| crystal | symmetry | case | functional | remark | result |
|---|---|---|---|---|---|
| single rhodium atom adsorbed on the aluminum-terminated (210) face of RhAl in the CsCl structure | - | ideal cut, lowest-energy termination | DFT (r2SCAN) | not checked against measurements; uses lower magnetic states in which it wasn't relaxed | E_f^eff at 300 °C (relative to stoichiometric bulk) 0.63 eV |
| ZrHfO₄ | Pc | interstitial nitrogen, polar orthorhombic phase, Hf and Zr in alternate (001) planes, charge -1, on the O site with 2 Zr at 2.04 to 2.16 Å and 1 Hf at 2.13 Å, atom: Hf with 7 O at 2.04 to 2.87 Å and 1 N at 2.15 Å, 2.2 Å from the defect | PBEsol ΔSCF on r²SCAN geometries | such values missed their lab check, which had only other elements; the frozen core may make Hf's shifts 10 to 20% too large | Hf 4f core-level binding energy shift from the defect-free crystal -0.37 eV |
| gas-phase dissociative electron attachment e⁻ + 4-ClC6H4NH2 → C6H6N (SMILES Nc1cc[c]cc1) + Cl⁻ | - | parent molecule: 4-chloroaniline | CCSD(T)//ωB97X-D3(BJ) | not checked against measurements | Eth (thermochemical, 0 K) 0.63 eV |
| SiF(NH₂)₃ + H₃PO₄ → NH₃ + SiF(NH₂)₂(OP(O)(OH)₂) in aqueous solution | - | undissociated molecules at 1 mol/L in pure water, no explicit solvent | DLPNO-CCSD(T)/CBS//B3LYP-D4 plus ωB97M-V/SMD solvation | checked against only a few measurements | Gibbs free energy change for the reaction at 25 °C -50.5 kJ mol⁻¹ |
| the gas-phase dissociative ionization e⁻ + Cr(acac)2 → Cr(acac) + acac⁺ (rearranged) + 2 e⁻ | - | acac: acetylacetonato | ωB97M-V//ωB97X-D3(BJ) | not checked against measurements | Eth (thermochemical, 0 K) 13.66 eV |
| BC adsorbed on Al-terminated Al3Ti(110) | - | - | rev-vdW-DF2 | - | Bader net charge Q_ads -3.24 e; ΔWF on adsorption, 1.4 nm² per adsorbate -0.03 eV; highest harmonic wavenumber of the adsorbate 951 1/cm |
| wurtzite AlN | P63mc | Be on Al's site next to a vacancy of Al, net spin 0 μB at charge 0 and 1 μB at charge -1 | HSE06 + one-dimensional multiphonon theory | the spin is unsure; may be a broken-symmetry spin state; other routes probably dominate; such values missed their lab check badly, and real capture can be far faster | σp(T = 300 K) for direct multiphonon capture of a hole at a defect of charge -1 1e-15 cm²; σp(T = 150 K) for direct multiphonon capture of a hole at a defect of charge -1 1.2e-15 cm²; σp(T = 450 K) for direct multiphonon capture of a hole at a defect of charge -1 1.2e-15 cm²; direct multiphonon rate coefficient for hole capture at T = 300 K into the defect with initial charge q = -1 9.4e-09 cm³/s; thermal activation energy of σp near 300 K, hole capture by the defect in charge state -1 0.01 eV |
| adsorbed Al(CH₃)Cl on Ni(111) | - | - | r²SCAN+rVV10//rev-vdW-DF2 | the same calculation in rev-vdW-DF2 missed its lab check; some starts fell apart, so it may be short-lived | reaction energy to form it from solid aluminum and gaseous CH₄, HCl and H₂ -2.20 eV |
| gas-phase reaction between MoOCl₄ and CH₃OH yielding the addition product Mo(CH₃O)(OH)Cl₄ | - | - | transition-state theory with Eckart tunneling on ωB97M-V//ωB97X-D3(BJ) (ωB97X-V for some structures) | not checked against measurements; may be far slower at low pressure | log₁₀[k∞(100 °C)/(cm³ molec⁻¹ s⁻¹)] -28.2; log₁₀[k∞(200 °C)/(cm³ molec⁻¹ s⁻¹)] -25.4; log₁₀[k∞(300 °C)/(cm³ molec⁻¹ s⁻¹)] -23.5; log₁₀[k∞(400 °C)/(cm³ molec⁻¹ s⁻¹)] -22.1 |
| second transition state in the aqueous cleavage of the Si-O bond of Si(OH)3-OHf(OH)3 (a cluster model of a silicate of Hf) by acid hydrolysis with H3O⁺ | - | 3 further explicit waters, etchant at 1 mol/L, associative path; at this point: H transfer | ωB97M-V/SMD//B3LYP-D4 | - | Si–O(leaving group) Wiberg bond index 0.58; IAO-derived charge of the silicon center 1.88 e; IAO charge q(O) of the leaving atom -0.83 e |
| one Y atom on free-standing pristine monolayer InSe | - | at its deepest site | r²SCAN+rVV10 | the spin state depends on the k-mesh; a lower state that displaces an atom of the sheet isn't counted | Hirshfeld spin moment of Y 0.04 μ_B; total spin magnetic moment 1 μ_B |
| polar orthorhombic (Pca21) ZrO2 with Y on 12.5% of the cation sites and F on 6.25% of the anion sites | - | stress-free, one quasi-random Zr28Y4O60F4 cell, uniform polarization reversal with the polar and spacer layers swapping roles | DFT (r2SCAN) | the same calculation in r2SCAN+rVV10 missed its lab check; real films switch at far lower fields | Ec (intrinsic, max. path slope, forward) 10.4 MV/cm; Ec,int from the path's maximum slope, backward direction 4.8 MV/cm |